DFT-r2SCAN gives the Σ29 (730)[001] symmetric tilt grain boundary in fcc Ir a closest Ir-Ir approach of 2.37 Å.